compound	space group	method	mean electronic relative permittivity	long-wavelength refractive index (mean over directions)
cesium scandium selenide CsScSe2	C2/c	r²SCAN	3.685	1.920